Compound	Functional	Remark	log₁₀ of the forward rate constant k$_f$ (s⁻¹) at 200 °C	log₁₀ of the forward rate constant k$_f$ (s⁻¹) at 300 °C	log₁₀ of the forward rate constant k$_f$ (s⁻¹) at 400 °C	log10 of the site-normalized backward rate constant in s⁻¹ at unit coverages, 300 °C	log10 γ at 300 °C, γ = reaction probability per gas-surface collision
the reaction IrH(PF3)4* → IrH(PF3)3* + PF3* on Si-terminated IrSi(011) (axes b < a < c)	harmonic transition-state theory on r²SCAN+rVV10//rev-vdW-DF2	the same calculation in rev-vdW-DF2 missed its lab check on barriers; no saddle, as the path falls straight to the products	9.3	9.9	10.4	-10.4	0.0